DFT results

* clean TiN(100) surface, reaction acetone → C3H6O* (in which its C bonds to the surface's N), 1.16 nm² cell, gas at 10 Pa: transition-state theory on r2SCAN+rVV10 (remark: this method missed its lab check on sticking probabilities; the product can fall back, so it assumes a further step that takes 1 s; with estimated vibrations) common logarithm of the net per-site reaction rate in s⁻¹ at 150 °C, competition from other reactions ignored -4.2, common logarithm of the net per-site reaction rate in s⁻¹ at 250 °C, competition from other reactions ignored -5.4, common logarithm of the net per-site reaction rate in s⁻¹ at 350 °C, competition from other reactions ignored -6.7, common logarithm of the net per-site reaction rate in s⁻¹ at 450 °C, competition from other reactions ignored -7.6
* amorphous SiO2 with 4.1 OH per nm², reaction O-[C3H9Si]* + AlEt3 → O-AlEt2* + [C3H9Si]Et (AlEt3 = triethylaluminium) at a full inhibitor layer of (dimethylamino)trimethylsilane (bound by SiMe3(NMe2) + H* → SiC3H9* + C2H7N; 2.8 per nm²), less one molecule per cell,, 1.45 nm² cell, gas at 10 Pa: transition-state theory on ωB97M-V//r2SCAN+rVV10 (remark: not checked against measurements; one patch of a glass that a learned potential made; the slab has a lower form; with estimated vibrations) common logarithm of the net per-site reaction rate in s⁻¹ at 150 °C, competition from other reactions ignored -16.3, common logarithm of the net per-site reaction rate in s⁻¹ at 250 °C, competition from other reactions ignored -13.6, common logarithm of the net per-site reaction rate in s⁻¹ at 350 °C, competition from other reactions ignored -11.8
* clean W(110), reaction OctSH → C8H17S* + H* (by C-H scission; OctSH = 1-octanethiol), 1.48 nm² cell, gas at 10 Pa: transition-state theory on rev-vdW-DF2//r2SCAN+rVV10 (remark: this method missed its lab check on sticking probabilities; crowded by its periodic images; with estimated vibrations) common logarithm of the net per-site reaction rate in s⁻¹ at 150 °C, competition from other reactions ignored 3.5, common logarithm of the net per-site reaction rate in s⁻¹ at 250 °C, competition from other reactions ignored 4.2, common logarithm of the net per-site reaction rate in s⁻¹ at 350 °C, competition from other reactions ignored 4.2, common logarithm of the net per-site reaction rate in s⁻¹ at 450 °C, competition from other reactions ignored 4.2
* non-crystalline Si₃N₄ with 4.3 surface NH₂ and 4.3 surface NH per square nanometer, reaction N-H* + Hf(NMe2)4 → N-Hf(NMe2)3* + HNMe2 (Hf(NMe2)4 = tetrakis(dimethylamido)hafnium) at a full inhibitor layer of acetylacetone (enol) (bound by Hacac + NH2* → C5H7O2* + NH3; 3.4 per nm²), 1.16 nm² cell, gas at 10 Pa: transition-state theory on HSE06-D3(BJ)//r2SCAN+rVV10 (remark: not checked against measurements; from a constrained structure, not a true saddle; its edge-sharing tetrahedra may be unusually reactive; one patch of a glass that a learned potential made; the final products' energy is unknown; the slab has a lower form; with estimated vibrations) common logarithm of the net per-site reaction rate in s⁻¹ at 150 °C, competition from other reactions ignored -67.3, common logarithm of the net per-site reaction rate in s⁻¹ at 250 °C, competition from other reactions ignored -55.7, common logarithm of the net per-site reaction rate in s⁻¹ at 350 °C, competition from other reactions ignored -47.9
* clean Ru(0001), reaction HfCp(NMe2)3 → C11H22HfN3* + H* (by C-H scission; HfCp(NMe2)3 = (cyclopentadienyl)tris(dimethylamido)hafnium) at a full inhibitor layer of trichloro(propyl)silane (bound by Si(nPr)Cl3 → SiC3H7Cl* + 2 Cl*; 1.3 per nm²), 1.57 nm² cell, gas at 10 Pa: transition-state theory on optB88-vdW//r2SCAN+rVV10 (remark: not checked against measurements; assumes that the H is carried off; the inhibitors move aside, over an unknown barrier; with estimated vibrations) common logarithm of the net per-site reaction rate in s⁻¹ at 150 °C, competition from other reactions ignored -0.6, common logarithm of the net per-site reaction rate in s⁻¹ at 250 °C, competition from other reactions ignored 2.0, common logarithm of the net per-site reaction rate in s⁻¹ at 350 °C, competition from other reactions ignored 3.5
* clean Cu(111), reaction Ru(dmbd)(CO)3 → Ru(CO)3* + dmbd* (Ru(dmbd)(CO)3 = tricarbonyl(2,3-dimethylbutadiene)ruthenium) at a full inhibitor layer of pyridine (bound by pyridine → C5H4N* + ½ H2; 4.7 per nm²), 1.48 nm² cell, gas at 10 Pa: transition-state theory on rev-vdW-DF2//r2SCAN+rVV10 (remark: not checked against measurements; a surface atom is drawn up, over an unknown barrier; from a constrained structure, not a true saddle; the final products' energy is unknown; with estimated vibrations) common logarithm of the net per-site reaction rate in s⁻¹ at 150 °C, competition from other reactions ignored -41.5, common logarithm of the net per-site reaction rate in s⁻¹ at 250 °C, competition from other reactions ignored -34.3, common logarithm of the net per-site reaction rate in s⁻¹ at 350 °C, competition from other reactions ignored -29.3
* amorphous Al2O3 with 7.2 OH per nm², reaction C4H11O3Si* + H* → Si(nBu)(OH)3 at a full inhibitor layer of butyltrihydroxysilane (bound by Si(nBu)(OH)3 + OH* → SiC4H11O3* + H2O; 3.6 per nm²), 1.11 nm² cell: transition-state theory on rev-vdW-DF2//r2SCAN+rVV10 (remark: r2SCAN+rVV10 missed its lab check on layers' densities and losses; one patch of a glass that a learned potential made; the slab has a lower form; with estimated vibrations) common logarithm of the net per-site reaction rate in s⁻¹ at 150 °C, competition from other reactions ignored -11.2, common logarithm of the net per-site reaction rate in s⁻¹ at 250 °C, competition from other reactions ignored -5.4, common logarithm of the net per-site reaction rate in s⁻¹ at 350 °C, competition from other reactions ignored -1.4, common logarithm of the net per-site reaction rate in s⁻¹ at 450 °C, competition from other reactions ignored 1.4
* clean Co(0001), reaction [C2H3O2]* + MoCl5 → Cl* + [C2H3O2]MoCl4* at a full inhibitor layer of acetic acid (bound by AcOH → C2H3O2* + ½ H2; 6.8 per nm²), less one molecule per cell,, 1.47 nm² cell, gas at 10 Pa: transition-state theory on optB88-vdW//r2SCAN+rVV10 (remark: not checked against measurements; from a constrained structure, not a true saddle; the adsorbed precursor is ionized, so this holds only at about one per cell; the product can fall back, so it assumes a further step that takes 1 s; the rate leaves out the wait in a deeper state, so may be far too fast; the top may be a constrained point on the way into the layer; with estimated vibrations) common logarithm of the net per-site reaction rate in s⁻¹ at 250 °C, competition from other reactions ignored 4.0, common logarithm of the net per-site reaction rate in s⁻¹ at 400 °C, competition from other reactions ignored 2.3, common logarithm of the net per-site reaction rate in s⁻¹ at 550 °C, competition from other reactions ignored -0.6
* amorphous MoO₃ with 4.1 OH/nm² (model of the native oxide on Mo), reaction O-H* + MoO2Cl2 → O-MoOCl2(OH)*, 1.46 nm² cell, gas at 10 Pa: transition-state theory on HSE06-D3(BJ)//r2SCAN+rVV10 (remark: r2SCAN+rVV10 missed its lab check on sticking probabilities; an approximate top, which may be no true saddle; one patch of a glass that a learned potential made; the product can fall back, so it assumes a further step that takes 1 s; with estimated vibrations) common logarithm of the net per-site reaction rate in s⁻¹ at 150 °C, competition from other reactions ignored -16.1, common logarithm of the net per-site reaction rate in s⁻¹ at 250 °C, competition from other reactions ignored -15.6, common logarithm of the net per-site reaction rate in s⁻¹ at 350 °C, competition from other reactions ignored -15.3, common logarithm of the net per-site reaction rate in s⁻¹ at 450 °C, competition from other reactions ignored -15.0
* a-HfO₂ slab with 6.7 surface OH per nm², reaction [C2H5O]* + Hf(NMe2)4 → NMe2* + [C2H5O]Hf(NMe2)3 (Hf(NMe2)4 = tetrakis(dimethylamido)hafnium) at a full inhibitor layer of ethanol (bound by EtOH + OH* → C2H5O* + H2O; 5.9 per nm²), less one molecule per cell,, 1.19 nm² cell, gas at 10 Pa: transition-state theory on rev-vdW-DF2//r2SCAN+rVV10 (remark: not checked against measurements; a higher saddle may lie on the way; an unconfirmed saddle; one patch of a glass that a learned potential made; with estimated vibrations) common logarithm of the net per-site reaction rate in s⁻¹ at 150 °C, competition from other reactions ignored -30.3, common logarithm of the net per-site reaction rate in s⁻¹ at 250 °C, competition from other reactions ignored -26.0, common logarithm of the net per-site reaction rate in s⁻¹ at 350 °C, competition from other reactions ignored -23.1
* Cu₂O(100) with 5.6 bridging OH per 100 Å² (model for the native oxide on copper), reaction HfI4 → HfI3* + I* (with one of the surface's OH pulled off it and onto the Hf in the product's settled form), 1.43 nm² cell, gas at 10 Pa: transition-state theory on rev-vdW-DF2//r2SCAN+rVV10 (remark: this method missed its lab check on sticking probabilities; a lower path may exist; includes a rearrangement of the surface; the saddle covers only part of the step) common logarithm of the net per-site reaction rate in s⁻¹ at 150 °C, competition from other reactions ignored 4.0, common logarithm of the net per-site reaction rate in s⁻¹ at 250 °C, competition from other reactions ignored 3.9, common logarithm of the net per-site reaction rate in s⁻¹ at 350 °C, competition from other reactions ignored 3.8, common logarithm of the net per-site reaction rate in s⁻¹ at 450 °C, competition from other reactions ignored 1.9